DFT results

formula & symmetry & system & functional & remark & result \\
\hline
tin sesquioxide & R-3, rhombohedral & - & DFT-PBEsol & doubtful: it includes the strain energy of another functional's geometry & E_f -1.54 eV/atom \\
chromium nitride(110) slab & I4/m, tetragonal & thickness t = 15.9 Å & DFT-PBEsol & - & E_surf 1.44 J m-2 \\
LiTl2FeF6 & Fm-3m & - & DFT-r2SCAN & - & largest local magnetic moment (spin contribution) 4.166 μ_B \\
Pt₇Cu & Fm-3m, cubic & bismuth substituting for copper (Bi_Cu), substitution level 1/4 & MS1 & - & density of electronic states g(E) within roughly 0.4 eV on either side of the Fermi level 1.087 states/eV per atom \\